Simulation summary

When a sheet of Zr2SSe2Te (+2% biaxial strain in its plane) is calculated with SevenNet-l3i5 (machine-learned potential), the E$_{strained}$ − E$_{unstrained}$ is 6.296 meV per atom and the mean in-plane stress (σ$_{xx}$ + σ$_{yy}$)/2 (negative in compression) is 1.148 N/m.
When monoclinic Hg7 S1 Se1 Te5 (Cm, no. 8) ((001) in-plane biaxial strain of +1.5%) is calculated with Stillinger-Weber (force field), the E$_{strained}$ − E$_{unstrained}$ is 3.064 meV per atom and the mean in-plane normal stress in the tension-positive convention is 1.032 GPa.
When A15 Nb$_3$Sb (-1.6% uniaxial deformation along [001]) is calculated with DFT-PBE, the E$_{strained}$ − E$_{unstrained}$ is 4.372 meV per atom and the uniaxial stress σ (positive in tension) is -4.631 GPa.
When cubic strontium titanate (-1.2% uniaxial deformation along [111]) is calculated with DFT-PBEsol, the E$_{strained}$ − E$_{unstrained}$ is 1.619 meV per atom and the uniaxial stress σ (positive in tension) is -3.595 GPa.
When ordered ZnS$_{0.6}$Se$_{0.4}$ (No. 160) (+2% uniaxial deformation along [1-100]) is calculated with Stillinger-Weber (force field), the E$_{strained}$ − E$_{unstrained}$ is 2.203 meV per atom and the uniaxial stress σ (positive in tension) is 1.692 GPa.
We ran PET-OMat-S (machine-learned potential) on WC-type niobium nitride (-1.6% (10-10) biaxial strain) and found that its E$_{strained}$ − E$_{unstrained}$ is 12.90 meV per atom and its mean in-plane normal stress in the tension-positive convention is -12.05 GPa.
We ran PET-OMAD-S+D3(BJ) (machine-learned potential) on TiSiC2 (P3m1) (+2.4% biaxial strain in the (0001) plane) and found that its E$_{strained}$ − E$_{unstrained}$ is 14.06 meV per atom and its mean in-plane normal stress in the tension-positive convention is 7.896 GPa.
When rock-salt SnSe (Fm-3m) (+1.5% uniaxial strain along [001], other dimensions held) is calculated with PET-OMat-S (machine-learned potential), the E$_{strained}$ − E$_{unstrained}$ is 2.097 meV per atom and the uniaxial stress σ (positive in tension) is 1.572 GPa.
We ran DFT-PBEsol on ordered CdS$_{0.5}$Se$_{0.5}$ (No. 123) (uniaxial [001] strain of +1.6%, laterally clamped) and found that its E$_{strained}$ − E$_{unstrained}$ is 1.760 meV per atom and its uniaxial stress σ (positive in tension) is 1.977 GPa.
We ran PET-OMat-S+D3(BJ) (machine-learned potential) on a two-dimensional (2D) nanosheet of MoW$_2$S$_6$ (+0.5% in-plane biaxial strain) and found that its E$_{strained}$ − E$_{unstrained}$ is 0.723 meV per atom and its mean in-plane stress (σ$_{xx}$ + σ$_{yy}$)/2 (negative in compression) is 0.797 N/m.
When Sn$_4$PbSe$_5$ (No. 139) (+2.25% uniaxial deformation along [100]) is calculated with DFT-PBEsol, the E$_{strained}$ − E$_{unstrained}$ is 2.115 meV per atom and the uniaxial stress σ (positive in tension) is 1.090 GPa.
When copper aluminum ditelluride (No. 156) (-2% (0001) biaxial strain) is calculated with AM05, the E$_{strained}$ − E$_{unstrained}$ is 7.747 meV per atom and the mean in-plane normal stress in the tension-positive convention is -2.300 GPa.
When ordered In$_{0.4}$Ga$_{0.4}$Al$_{0.2}$As (No. 160) (+0.5% uniaxial deformation along [11-20]) is calculated with DFT-PBEsol, the E$_{strained}$ − E$_{unstrained}$ is 0.146 meV per atom and the uniaxial stress σ (positive in tension) is 0.424 GPa.
We ran PET-OMat-S+D3(BJ) (machine-learned potential) on BiCuSCl$_2$ (No. 63) (-1% uniaxial deformation along [100]) and found that its E$_{strained}$ − E$_{unstrained}$ is 0.294 meV per atom and its uniaxial stress σ (positive in tension) is -0.422 GPa.
When MoW$_2$Si$_6$ (No. 21) (+1.5% (001) biaxial strain) is calculated with MACE-MPA-0 (machine-learned potential), the E$_{strained}$ − E$_{unstrained}$ is 9.311 meV per atom and the mean in-plane normal stress in the tension-positive convention is 7.100 GPa.
We ran DFT-PBEsol on a two-dimensional (2D) nanosheet of PdPtS$_4$ (-1.5% in-plane biaxial strain) and found that its E$_{strained}$ − E$_{unstrained}$ is 5.414 meV per atom and its mean in-plane stress (σ$_{xx}$ + σ$_{yy}$)/2 (negative in compression) is -1.578 N/m.
When wurtzite zinc selenide (+0.75% (0001) biaxial strain) is calculated with DFT-PBEsol, the E$_{strained}$ − E$_{unstrained}$ is 0.870 meV per atom and the mean in-plane normal stress in the tension-positive convention is 0.962 GPa.
When tantalum arsenide (No. 109) (-2.25% (001) biaxial strain) is calculated with DFT (LDA) (remark: doubtful), the E$_{strained}$ − E$_{unstrained}$ is 19.16 meV per atom.
We ran PET-OMat-S (machine-learned potential) on Pt$_6$GeSi$_2$ (No. 189) (+1% (0001) biaxial strain) and found that its E$_{strained}$ − E$_{unstrained}$ is 0.861 meV per atom and its mean in-plane normal stress in the tension-positive convention is 0.876 GPa.
When a two-dimensional (2D) nanosheet of zirconium disulfide (+1% in-plane biaxial strain) is calculated with SevenNet-0+D3(BJ) (machine-learned potential), the E$_{strained}$ − E$_{unstrained}$ is 1.971 meV per atom and the mean in-plane stress (σ$_{xx}$ + σ$_{yy}$)/2 (negative in compression) is 0.809 N/m.
We ran DFT-r2SCAN on pyrochlore La2Ti2O7 (Fd-3m) (+1.5% uniaxial strain along [110]) and found that its E$_{strained}$ − E$_{unstrained}$ is 2.036 meV per atom and its uniaxial stress σ (positive in tension) is 3.552 GPa.
When Ti$_3$CN$_2$ (No. 71) (+2.4% (010) biaxial strain) is calculated with GFN1-xTB (tight binding), the E$_{strained}$ − E$_{unstrained}$ is 13.62 meV per atom and the mean in-plane normal stress in the tension-positive convention is 8.922 GPa.
When ordered Al$_{0.75}$Ga$_{0.25}$As (No. 215) (+3% (111) biaxial strain) is calculated with GFN1-xTB (tight binding), the E$_{strained}$ − E$_{unstrained}$ is 14.30 meV per atom and the mean in-plane normal stress in the tension-positive convention is 3.217 GPa.
We ran MEAM (force field) on NiCo$_5$Fe$_6$ (No. 47) ([010]–[100] shear strain: +1.5%) and found that its E$_{strained}$ − E$_{unstrained}$ is 1.263 meV per atom and its shearing stress is 2.319 GPa.
When NaK$_2$Cl$_3$ (No. 164) (+1.5% (0001) biaxial strain) is calculated with DFT-PBEsol, the E$_{strained}$ − E$_{unstrained}$ is 0.889 meV per atom and the mean in-plane normal stress in the tension-positive convention is 0.432 GPa.
We ran revPBE+D3(BJ) on zinc-blende ZnS (-1% uniaxial deformation along [111]) and found that its E$_{strained}$ − E$_{unstrained}$ is 0.786 meV per atom and its uniaxial stress σ (positive in tension) is -1.331 GPa.
When lead zirconate (No. 99) (+3.6% (100) biaxial strain) is calculated with rVV10, the E$_{strained}$ − E$_{unstrained}$ is 23.17 meV per atom and the mean in-plane normal stress in the tension-positive convention is 6.250 GPa.
When CdZnO2 (Cm) (-2% biaxial strain in the (001) plane) is calculated with PET-MAD-S 1.6 (machine-learned potential), the E$_{strained}$ − E$_{unstrained}$ is 2.527 meV per atom and the mean in-plane normal stress in the tension-positive convention is -1.489 GPa.
When ordered TiSi$_{0.75}$Ge$_{0.25}$ (No. 10) (-0.5% (001) biaxial strain) is calculated with PET-OMat-S (machine-learned potential), the E$_{strained}$ − E$_{unstrained}$ is 0.369 meV per atom and the mean in-plane normal stress in the tension-positive convention is -0.792 GPa.
When MoWCSi (No. 25) (-0.5% (100) biaxial strain) is calculated with PET-OMAD-S (machine-learned potential), the E$_{strained}$ − E$_{unstrained}$ is 0.549 meV per atom and the mean in-plane normal stress in the tension-positive convention is -1.438 GPa.
When ordered In$_{0.5}$Ga$_{0.5}$P$_{0.5}$Sb$_{0.5}$ (No. 25) (-2.4% (001) biaxial strain) is calculated with DFT-PBE, the E$_{strained}$ − E$_{unstrained}$ is 8.974 meV per atom and the mean in-plane normal stress in the tension-positive convention is -2.127 GPa.
We ran PET-OMAD-S (machine-learned potential) on AuSrSi$_3$ (No. 107) (+2.25% (001) biaxial strain) and found that its E$_{strained}$ − E$_{unstrained}$ is 6.861 meV per atom and its mean in-plane normal stress in the tension-positive convention is 2.732 GPa.